Computed values

At the r2SCAN+rVV10 level, a Cl atom (bonded to Si, and to Ga of the surface) of intact adsorbed SiMe3Cl on bare GaN (10-10) substrate (coverage 1.01 per nm²) (remark: at best metastable, as a reacted form is lower) shows a bond length Cl-Si of 2.16 Å, a bond length Cl-Ga (to the surface) of 2.52 Å and a height above the adsorbate-free surface's top heavy atom of 2.2 Å.

At the RPBE at r2SCAN's lattice level, a defect pair of a Cl dopant on a C site and a Ga dopant on a Si site in 4H-SiC (4H polytype, charge -2, C1 symmetry) shows a bond length Cl-Si (the shortest at the defect) of 2.178 Å.

At the r2SCAN+rVV10 level, a Cl atom (bonded to Si of the surface) of reacted BCl3 (split into BCl2 (on N) and Cl (on Si)) on pristine β-Si3N4(10-10) (coverage 0.76 per nm²) (remark: other products may be lower) shows a bond length Cl-Si (to the surface) of 2.03 Å and a height above the adsorbate-free surface's top heavy atom of 2.4 Å.

At the r2SCAN+rVV10 level, a Cl atom (in Cl5Si2; bonded to Si; one of 5 alike) of reacted Si2Cl6 (split into Cl5Si2 (on As) and Cl (on Ga)) on bare In0.5Ga0.5As (110) substrate (coverage 0.69 per nm²) (remark: the alloy is an ordered stand-in; other products may be lower) shows a bond length Cl-Si of 2.03 Å and a height above the adsorbate-free surface's top heavy atom of 3.9 Å.